According to DD-r²SCANH, SiB4O8 [C2] has a calculated bandgap of 11.53 eV.